First-principles data

Within HSE06 on r2SCAN geometries, an O atom (bonded to 1 In, 1 Ga and 2 Zn; 3.04 Å from the defect) at an O vacancy holding one H (charge +1; as H on metal; the missing O was bonded to 1 Ga and 2 Zn; nearest metals Zn at 1.8 Å, Ga at 1.8 Å, Ga at 2.8 Å, Zn at 2.9 Å and Zn at 3.4 Å) in amorphous In-Ga-Zn-O (In:Ga:Zn = 1:3:6) (remark: such values missed their lab check; a learned potential made the glass) is found to have a quadrupole coupling C_Q of ¹⁷O of 1.62 MHz.